DFT results

* O1 Sn1 (No. 129), litharge structure, in tension along [001], other stresses relaxed: r2SCAN+rVV10 transverse strain ε<sub>⊥</sub> orthogonal to [100] and the load under an applied tensile strain of 1% -0.1 %, transverse strain ε<sub>⊥</sub> orthogonal to [100] and the load under an applied tensile strain of 2.5% -0.2 %, transverse strain ε<sub>⊥</sub> orthogonal to [100] and the load under an applied tensile strain of 5% -0.3 %, transverse strain ε<sub>⊥</sub> orthogonal to [100] and the load under an applied tensile strain of 5.6% -0.3 %, transverse strain ε<sub>⊥</sub> orthogonal to [100] and the load under an applied tensile strain of 6.2% -0.4 %, transverse strain ε<sub>⊥</sub> orthogonal to [100] and the load under an applied tensile strain of 7.5% -0.4 %
* Al3 Sc1 (No. 221), L1₂ structure, superimposed hydrostatic pressure of 4 GPa, [100] tension, other stresses relaxed, stress and strain relative to the pressurized cell: DFT (r2SCAN) (remark: past the first instability in r2SCAN) transverse strain ε<sub>⊥</sub> orthogonal to [010] and the load under an applied tensile strain of 15% -2.3 %, transverse strain ε<sub>⊥</sub> orthogonal to [010] and the load under an applied tensile strain of 17.5% -2.6 %, transverse strain ε<sub>⊥</sub> orthogonal to [010] and the load under an applied tensile strain of 20% -2.9 %, transverse strain ε<sub>⊥</sub> orthogonal to [010] and the load under an applied tensile strain of 22.5% -3.0 %, transverse strain ε<sub>⊥</sub> orthogonal to [010] and the load under an applied tensile strain of 25% -3.3 %, transverse strain ε<sub>⊥</sub> orthogonal to [010] and the load under an applied tensile strain of 27.5% -3.5 %
* GaSb (F-43m), under a constant hydrostatic tension of 2 GPa, in tension along [100], other stresses relaxed, stress and strain counted from the hydrostatic state: DFT (r2SCAN) transverse strain ε<sub>⊥</sub> orthogonal to [010] and the load under an applied tensile strain of 1% -0.2 %, transverse strain ε<sub>⊥</sub> orthogonal to [010] and the load under an applied tensile strain of 2.5% -0.6 %, transverse strain ε<sub>⊥</sub> orthogonal to [010] and the load under an applied tensile strain of 5% -1.2 %, transverse strain ε<sub>⊥</sub> orthogonal to [010] and the load under an applied tensile strain of 7.5% -1.6 %, transverse strain ε<sub>⊥</sub> orthogonal to [010] and the load under an applied tensile strain of 10% -2.0 %, transverse strain ε<sub>⊥</sub> orthogonal to [010] and the load under an applied tensile strain of 12.5% -2.3 %
* Cu (No. 225), ordered alloy with Ge substituting for 1 of 16 Cu atoms, neutral Cu<sub>15</sub>Ge cell of space group Im-3m, uniaxial tension along [110], other stress components relaxed: DFT (r2SCAN) transverse strain ε<sub>⊥</sub> orthogonal to [001] and the load under an applied tensile strain of 8.8% 2.2 %, transverse strain ε<sub>⊥</sub> orthogonal to [001] and the load under an applied tensile strain of 10% 2.9 %
* Ge1 Te1 (No. 160), polar rhombohedral, tensile loading along [10-1-1] with the other five stress components relaxed: DFT (r2SCAN) transverse strain ε<sub>⊥</sub> orthogonal to [-12-10] and the load under an applied tensile strain of 7.5% -1.0 %, transverse strain ε<sub>⊥</sub> orthogonal to [-12-10] and the load under an applied tensile strain of 8.8% -1.1 %, transverse strain ε<sub>⊥</sub> orthogonal to [-12-10] and the load under an applied tensile strain of 10% -1.2 %, transverse strain ε<sub>⊥</sub> orthogonal to [-12-10] and the load under an applied tensile strain of 12.5% -1.3 %
* Cd1 Te1 (No. 216), tensile axis ∥ [210], all other σ<sub>ij</sub> = 0: DFT (r2SCAN) transverse strain ε<sub>⊥</sub> orthogonal to [001] and the load under an applied tensile strain of 15% -0.4 %, transverse strain ε<sub>⊥</sub> orthogonal to [001] and the load under an applied tensile strain of 17.5% 0.1 %, transverse strain ε<sub>⊥</sub> orthogonal to [001] and the load under an applied tensile strain of 20% 0.8 %, transverse strain ε<sub>⊥</sub> orthogonal to [001] and the load under an applied tensile strain of 22.5% 1.4 %, transverse strain ε<sub>⊥</sub> orthogonal to [001] and the load under an applied tensile strain of 25% 1.7 %, transverse strain ε<sub>⊥</sub> orthogonal to [001] and the load under an applied tensile strain of 27.5% 1.6 %
* Ru (No. 225), uniaxial tension along [100] superimposed on a constant hydrostatic pressure of 8 GPa, other stress components relaxed, stress and strain relative to the hydrostatic state: DFT (r2SCAN) (remark: past the first instability in r2SCAN) transverse strain ε<sub>⊥</sub> orthogonal to [010] and the load under an applied tensile strain of 25% -5.6 %, transverse strain ε<sub>⊥</sub> orthogonal to [010] and the load under an applied tensile strain of 27.5% -6.0 %, transverse strain ε<sub>⊥</sub> orthogonal to [010] and the load under an applied tensile strain of 30% -6.5 %, transverse strain ε<sub>⊥</sub> orthogonal to [010] and the load under an applied tensile strain of 32.5% -6.9 %
* Mo1 P1 (No. 187), WC-type phase, stretched in the [0001] direction under uniaxial stress conditions: DFT (r2SCAN) (remark: past the first instability in r2SCAN) transverse strain ε<sub>⊥</sub> orthogonal to [2-1-10] and the load under an applied tensile strain of 32.5% -10.4 %, transverse strain ε<sub>⊥</sub> orthogonal to [2-1-10] and the load under an applied tensile strain of 35% -10.9 %, transverse strain ε<sub>⊥</sub> orthogonal to [2-1-10] and the load under an applied tensile strain of 37.5% -11.5 %, transverse strain ε<sub>⊥</sub> orthogonal to [2-1-10] and the load under an applied tensile strain of 40% -12.1 %, transverse strain ε<sub>⊥</sub> orthogonal to [2-1-10] and the load under an applied tensile strain of 42.5% -12.6 %
* Ni3 Si1 (No. 221), Cu3Au-type (L1_2), tensile loading in the [111] direction, zero transverse and shear stresses: DFT (r2SCAN) (remark: past the first instability in r2SCAN) transverse strain ε<sub>⊥</sub> orthogonal to [1-10] and the load under an applied tensile strain of 10% -1.8 %, transverse strain ε<sub>⊥</sub> orthogonal to [1-10] and the load under an applied tensile strain of 12.5% -2.1 %, transverse strain ε<sub>⊥</sub> orthogonal to [1-10] and the load under an applied tensile strain of 15% -2.4 %, transverse strain ε<sub>⊥</sub> orthogonal to [1-10] and the load under an applied tensile strain of 17.5% -2.7 %, transverse strain ε<sub>⊥</sub> orthogonal to [1-10] and the load under an applied tensile strain of 20% -2.9 %, transverse strain ε<sub>⊥</sub> orthogonal to [1-10] and the load under an applied tensile strain of 22.5% -3.1 %
* C1 Nb1 (No. 225), tensile axis ∥ [100], all other σ<sub>ij</sub> = 0: DFT (r2SCAN) transverse strain ε<sub>⊥</sub> orthogonal to [010] and the load under an applied tensile strain of 1% -0.2 %, transverse strain ε<sub>⊥</sub> orthogonal to [010] and the load under an applied tensile strain of 2.5% -0.4 %, transverse strain ε<sub>⊥</sub> orthogonal to [010] and the load under an applied tensile strain of 5% -0.7 %
* Al3 Nb1 (No. 139), D022 structure, [100] tensile loading, all other stress components relaxed to zero: DFT (r2SCAN) (remark: past the first instability in r2SCAN) transverse strain ε_[010] under an applied tensile strain of 15% -5.4 %, transverse strain ε_[010] under an applied tensile strain of 15.7% -6.0 %, transverse strain ε_[010] under an applied tensile strain of 16.2% -6.6 %, transverse strain ε_[010] under an applied tensile strain of 16.9% -7.3 %, transverse strain ε_[010] under an applied tensile strain of 17.5% -9.1 %
* Rh1 Si1 (No. 198), B20 structure, [111] uniaxial tensile loading, lateral stresses relaxed to zero: DFT (r2SCAN) transverse strain ε_[2-1-1] under an applied tensile strain of 1% -0.3 %, transverse strain ε_[2-1-1] under an applied tensile strain of 2.5% -0.8 %, transverse strain ε_[2-1-1] under an applied tensile strain of 5% -1.5 %, transverse strain ε_[2-1-1] under an applied tensile strain of 7.5% -2.2 %, transverse strain ε_[2-1-1] under an applied tensile strain of 10% -2.9 %, transverse strain ε_[2-1-1] under an applied tensile strain of 12.5% -3.4 %
* As1 In1 (No. 216), uniaxial tension along [111] superimposed on a constant hydrostatic pressure of 8 GPa, other stress components relaxed, stress and strain relative to the hydrostatic state: DFT (r2SCAN) transverse strain ε_[1-10] under an applied tensile strain of 30% -8.3 %